First-principles data

Within DD-r2SCAN, a palladium-on-hafnium substitution in baddeleyite-type HfO2 (μ_tot(q = -1) = 1 μB, μ_tot(q = -2) = 0 μB, q = -1 in a metastable atomic configuration) (remark: a lower electronic state was found; the carrier changes its orbital on the way; such barriers missed their lab check, and real ones can be far lower) is found to have an E_b (Marcus), electron capture, q = -1 of 1.32 eV. A zinc-on-silicon substitution in quartz (SiO2) [P3221] (total magnetic moment 0 μB for q = 0 and 1 μB for q = -1) was studied in DD-r2SCAN (remark: a lower electronic state was found; one vibration describes it poorly; such barriers missed their lab check, and real ones can be far lower), where its E_b (Marcus), electron capture, q = 0 equals 0.25 eV, its classical hole capture barrier at charge -1 from the configuration coordinate diagram equals 0.00 eV and its Marcus-theory energy barrier to hole capture, initial charge -1 equals 0.06 eV. Within DD-r2SCAN, an oxygen divacancy in monoclinic Ga2O3 (O sites: CN = 3 to Ga, d_avg = 1.91 Å, and CN = 3 to Ga, d_avg = 1.87 Å, M = 0 μB (q = +2), 1 μB (q = +1)) (remark: one charge is never the lowest (negative U); the host also self-traps holes; from an extrapolated curve; such barriers missed their lab check, and real ones can be far lower) is found to have a Marcus-theory energy barrier to hole capture, initial charge +1 of 1.57 eV. Within DFT-r2SCAN, an osmium-on-silicon substitution in β-Si3N4 (μ_tot(q = -1) = 1 μB, μ_tot(q = -2) = 0 μB, q = -1 in a metastable atomic configuration) (remark: one charge is never the lowest (negative U); the spin is unsure; such barriers missed their lab check, and real ones can be far lower) is found to have a Marcus-theory energy barrier to hole capture, initial charge -2 of 0.22 eV.